{"formula": "Li2PbSe2", "sg": "P-3m1, #164", "xc": "DFT (LDA)", "theoretical Eg (direct) [eV]": 1.395}